{"formula": "GaIn5Se4S2", "sg": "Cm", "case": "nanosheet, 1 layer", "xc": "r2SCAN+D3(BJ)", "⟨dNN⟩ [Å]": 2.551, "distance between the outermost atomic planes [Å]": 5.396, "cell length a [Å]": 3.912, "b [Å]": 20.36}
{"formula": "(110)-oriented Ru2NbTi surface", "sg": "Fm-3m", "case": "8.7 Å film", "xc": "optB88-vdW", "electron work function [eV]": 4.26}
{"formula": "In2SbAs", "sg": "P-4m2", "case": "under +2% of biaxial strain in the (001) plane", "xc": "PBE", "cell length a [Å]": 4.630, "c-axis lattice parameter [Å]": 6.265}
{"formula": "Si3GeSn2", "sg": "Cm", "case": "(010) surface, 4.1 Å film, hydrogen-capped", "xc": "PET-OMAD-S (machine-learned potential)", "γ (relative to bulk and molecular H2) [J/m2]": 0.234}